Simulation summary

At the r2SCAN+rVV10 level, one Bi atom on unsupported monolayer 1H-MoS₂ with a 21.8° tilt boundary of pentagon-heptagon pairs, Mo-Mo bonded (at its adsorption site) shows a closest Bi–S distance of 2.77 Å.